First-principles data

r2SCAN+rVV10 on rescaled rev-vdW-DF2 geometries gives Ni on one top-plane N site of the N-terminated ε-TaN(10-11) surface (remark: the same calculation in rev-vdW-DF2 missed its lab check on pure metals) a substitution energy (Ni taken from ferromagnetic solid Ni, N returned to gaseous NH3 minus 3/2 H2) of 2.52 eV and a solute segregation energy (zero at the corresponding site 4.8 Å deep, negative where this site is more stable) of -3.41 eV.
r2SCAN+rVV10 on rescaled rev-vdW-DF2 geometries predicts that Zn in place of one Cu atom 5.4 Å below the Cu(100) surface (remark: the same calculation in rev-vdW-DF2 missed its lab check on pure metals) has a formation energy of substitutional Zn on the Cu site (referenced to the elemental solids) of -0.27 eV.
RPBE on rescaled rev-vdW-DF2 geometries gives a single palladium solute atom on a substitutional site 0.7 Å below the (10-10) surface of ruthenium (remark: the same calculation in rev-vdW-DF2 missed its lab check on pure metals) a formation energy of substitutional Pd on the Ru site (referenced to the elemental solids) of 0.07 eV and a solute segregation energy (zero at the corresponding site 4.6 Å deep, negative where this site is more stable) of -0.41 eV.
RPBE on rescaled rev-vdW-DF2 geometries predicts that Nb in place of one Si atom in the top plane of the Ru/Si-terminated CsCl-type RuSi(110) surface (remark: the same calculation in rev-vdW-DF2 missed its lab check on pure metals) has a formation energy of substitutional Nb on the Si site (referenced to the elemental solids) of 0.51 eV and a solute segregation energy (zero at the corresponding site 4.2 Å deep, negative where this site is more stable) of -0.08 eV.
BEEF-vdW on rescaled rev-vdW-DF2 geometries gives Rh replacing one Ni atom at a depth of 3.8 Å in Ni-terminated δ-Ni<sub>2</sub>Si(100) (lattice constants ordered b < a < c) (remark: the same calculation in rev-vdW-DF2 missed its lab check on pure metals; the clean slab may be magnetic) a Rh-on-Ni substitutional formation energy E<sub>form</sub> with chemical potentials from the elemental solids (Ni ferromagnetic) of -0.22 eV.
RPBE on r2SCAN geometries predicts that Ti-site Bi in amorphous Ti<sub>38</sub>B<sub>25</sub>N<sub>37</sub> (sample mean, one value per site) (remark: not checked against measurements; a learned potential made the glass) has a substitutional energy with respect to bulk bismuth and bulk titanium of 5.47 eV.
r2SCAN+rVV10 on rescaled rev-vdW-DF2 geometries predicts that substitutional Hf at the Si site 1.6 Å below the Ni/Si-terminated NiSi(010) surface (lattice constants ordered b < a < c) (remark: the same calculation in rev-vdW-DF2 missed its lab check on pure metals; metastable, as a structure with a displaced host atom lies lower) has a formation energy of substitutional Hf on the Si site (referenced to the elemental solids) of 0.36 eV and a solute segregation energy (zero at the corresponding site 5.0 Å deep, negative where this site is more stable) of -0.46 eV.
RPBE on rescaled rev-vdW-DF2 geometries gives Ta in place of one Ti atom 2.8 Å below the Si/Ti-terminated C54-TiSi2(131) surface (axes a < b < c) (remark: the same calculation in rev-vdW-DF2 missed its lab check on pure metals) a formation energy of substitutional Ta on the Ti site (referenced to the elemental solids) of 0.14 eV and a solute segregation energy (zero at the corresponding site 4.6 Å deep, negative where this site is more stable) of -0.01 eV.
rev-vdW-DF2 predicts that Pd-doped ferromagnetic Co(0001) (one Co site substituted, 4.0 Å below the surface) (remark: this method missed its lab check on pure metals) has a Pd-on-Co substitutional formation energy E<sub>form</sub> with chemical potentials from the elemental solids (Co ferromagnetic) of 0.38 eV.
RPBE on r2SCAN geometries gives Cu-site Au in amorphous Cu<sub>50</sub>Zr<sub>50</sub> (sample mean, one value per site) (remark: not checked against measurements; a learned potential made the glass) a substitutional energy with respect to bulk gold and bulk copper of -0.63 eV.
BEEF-vdW on rescaled rev-vdW-DF2 geometries predicts that H-substituted ZrSi<sub>2</sub>(021) (Si-terminated, one Si → H, site depth 0.4 Å) (axes c < a < b, H sits at the side of the vacancy, whose formation is included) (remark: the same calculation in rev-vdW-DF2 missed its lab check on pure metals) has a H-for-Si substitution energy vs. ½ H<sub>2</sub>(g) and bulk Si of 0.69 eV and a solute segregation energy (zero at the corresponding site 5.3 Å deep, negative where this site is more stable) of -1.58 eV.
RPBE on r2SCAN geometries predicts that W-site Si in amorphous Ta<sub>40</sub>W<sub>35</sub>Si<sub>25</sub> (sample mean, one value per site) (remark: not checked against measurements; a learned potential made the glass; only 2 sites gave a value) has a substitutional energy with respect to bulk silicon and bulk tungsten of -0.20 eV.
r2SCAN+rVV10 on rescaled rev-vdW-DF2 geometries gives Ni substituting for one Ti atom 2.2 Å below the (100) surface of TiN (remark: the same calculation in rev-vdW-DF2 missed its lab check on pure metals) a substitution energy relative to bulk Ti and ferromagnetic bulk Ni of 4.07 eV and a solute segregation energy (zero at the corresponding site 4.2 Å deep, negative where this site is more stable) of -0.43 eV.
BEEF-vdW on rescaled rev-vdW-DF2 geometries gives substitutional B at the Ti site 0.4 Å below the Si/Ti-terminated TiSi(210) surface (unit-cell axes b < c < a, B not retained on the lattice site) (remark: the same calculation in rev-vdW-DF2 missed its lab check on pure metals) an E<sub>form</sub>(B_Ti) with respect to BH<sub>3</sub>(g) − 3/2 H<sub>2</sub>(g) and solid Ti of 1.50 eV and a solute segregation energy (zero at the corresponding site 5.1 Å deep, negative where this site is more stable) of -1.44 eV.
rev-vdW-DF2 predicts that the S_Al defect in the topmost plane of the Al-terminated (100) surface of NiAl (remark: this method missed its lab check on pure metals; the clean slab may be magnetic; metastable, as the impurity lies over 1 eV lower away from the site) has a reaction energy for substituting S for Al, consuming H<sub>2</sub>S(g) and releasing H<sub>2</sub>(g) and Al(s) of 0.05 eV.
BEEF-vdW on rescaled rev-vdW-DF2 geometries predicts that Pd-substituted NbSi<sub>2</sub>(10-12) (Si-terminated, one Si → Pd, site depth 1.9 Å) (remark: the same calculation in rev-vdW-DF2 missed its lab check on pure metals) has a formation energy of substitutional Pd on the Si site (referenced to the elemental solids) of 1.28 eV and a solute segregation energy (zero at the corresponding site 4.1 Å deep, negative where this site is more stable) of -0.26 eV.
BEEF-vdW on rescaled rev-vdW-DF2 geometries gives Ir_Rh in the outermost atomic layer of Rh(111) (remark: the same calculation in rev-vdW-DF2 missed its lab check on pure metals) a formation energy of substitutional Ir on the Rh site (referenced to the elemental solids) of 0.09 eV and a solute segregation energy (zero at the corresponding site 4.3 Å deep, negative where this site is more stable) of 0.15 eV.